Simulation summary

| Crystal | Symmetry | Method | Remark | net magnetic moment μ [Bohr magnetons per atom] |
|---|---|---|---|---|
| tetragonal Ti₂O₃F | P4/mmm, tetragonal | r2SCAN+rVV10 | - | 0.00 |
| rhombohedral RhAgH₂ | R3̄m, rhombohedral | r2SCAN meta-GGA | - | 0.00 |
| rhombohedral Sn₂SbCl | R3̄m, rhombohedral | r2SCAN meta-GGA | - | 0.00 |
| Nb₂BS MAX phase | - | r2SCAN meta-GGA | - | 0.00 |
| hexagonal CsHgBi | P6̄m2, hexagonal | r2SCAN+rVV10 | - | 0.00 |
| IrF4 | Fdd2 | optB86b-vdW | - | 0.20 |
| monoclinic GaAl₂AsSe₃ | Cm, monoclinic | r2SCAN+rVV10 | - | 0.00 |
| tetragonal Lu₄YNiCu₂ | P4/mmm, tetragonal | r2SCAN meta-GGA | the magnetic order is undecided | 0.08 |
| hexagonal TbHgPb | P6̄2m, hexagonal | r2SCAN meta-GGA | 4f moments left out | 0.00 |
| CaCuSbH | P4/nmm | r2SCAN+rVV10 | - | 0.00 |
| orthorhombic Li₃CuO₂ | Ibam, orthorhombic | r2SCAN meta-GGA | - | 0.00 |
| Ba2CuN2 | I4/mmm | r2SCAN+rVV10 | - | 0.20 |